PBEsol predicts that AgBa4Zn (space group P4/mmm) has a bulk elastic modulus of 16 GPa. SevenNet-l3i5 (machine-learned potential) predicts that Al2HfRh6Sc3 (space group Immm) has a bulk elastic modulus of 168 GPa. PET-OMAD-S (machine-learned potential) gives ScInTe2 (space group R-3m) a bulk elastic modulus of 35 GPa. GAM predicts that Mn3Co (space group Pm-3m) (remark: doubtful) has a bulk elastic modulus of 265 GPa. PET-MAD-S 1.6 (machine-learned potential) gives GaPtRhZn (space group Pmmm) a bulk elastic modulus of 177 GPa. MACE-MPA-0 (machine-learned potential) predicts that Al2CuPtTi2 (space group P-6m2) has a bulk elastic modulus of 136 GPa. PET-OMAD-S (machine-learned potential) predicts that AlCuRu2 (space group Pmmm) has a bulk elastic modulus of 217 GPa. MACE-MPA-0 (machine-learned potential) gives Mg5OTe4 (space group I-4m2) a bulk elastic modulus of 39 GPa. optB88-vdW predicts that SSeSn2Te2 (space group P3m1) has a bulk elastic modulus of 29 GPa. PBEsol gives Al2Ir2MgNiZr3 (space group Amm2) a bulk elastic modulus of 150 GPa. PBEsol predicts that AuLaPdTi2 (space group I4mm) has a bulk elastic modulus of 108 GPa. HSE06 gives Mo2NiTi3 (space group P4/mmm) a bulk elastic modulus of 178 GPa. GFN1-xTB (tight binding) predicts that HgPb5Se3Te3 (space group P3m1) (remark: doubtful: the cell is unstable against strain in DFT) has a bulk elastic modulus of 90 GPa. SevenNet-0 (machine-learned potential) gives Cs2HgSe (space group Fm-3m) a bulk elastic modulus of 15 GPa. BLYP gives Cu3PS4 (space group P-43m) a bulk elastic modulus of 61 GPa. PBEsol gives CPSb2Ta4 (space group P-3m1) a bulk elastic modulus of 171 GPa. HSEsol gives MnCo2Pb (space group Fm-3m) (remark: doubtful) a bulk elastic modulus of 73 GPa. PET-MAD-S 1.6 (machine-learned potential) predicts that Sc4NS3 (space group Cmmm) has a bulk elastic modulus of 110 GPa. SevenNet-l3i5 (machine-learned potential) gives Cd2Co4InMn (space group Pmmm) (remark: doubtful: it relaxed to a cell whose proportions differ from the given one's by over 8%) a bulk elastic modulus of 120 GPa. HSEsol predicts that NbTa (space group P21/m) has a bulk elastic modulus of 200 GPa. r2SCAN predicts that Br2I2In2Pb (space group C2/m) has a bulk elastic modulus of 15 GPa. PBEsol predicts that Ag2AuCu (space group P4/mmm) has a bulk elastic modulus of 143 GPa. PET-OMat-S (machine-learned potential) gives Ag2SiTe3 (space group Cmc21) a bulk elastic modulus of 38 GPa. EAM (force field) gives Cu5NiPt2 (space group I4/mmm) a bulk elastic modulus of 172 GPa. GFN1-xTB (tight binding) gives AlB4N5 (space group Imm2) a bulk elastic modulus of 298 GPa. SevenNet-l3i5 (machine-learned potential) predicts that La2Ni3Ge (space group P-6m2) has a bulk elastic modulus of 92 GPa. HSE06 predicts that ZrAuIn2 (space group P4/mmm) has a bulk elastic modulus of 106 GPa. PBEsol gives RhSc5 (space group C2/m) a bulk elastic modulus of 68 GPa. PET-OMAD-S (machine-learned potential) predicts that Al2RhRu (space group P4/mmm) has a bulk elastic modulus of 198 GPa. PET-OMAD-S (machine-learned potential) predicts that Al7Ca2Cu (space group P4mm) has a bulk elastic modulus of 61 GPa. PET-OMAD-S (machine-learned potential) gives AuIrSe2 (space group R-3m) a bulk elastic modulus of 105 GPa. r2SCAN predicts that Ga2HgSe2 (space group R-3m) has a bulk elastic modulus of 20 GPa.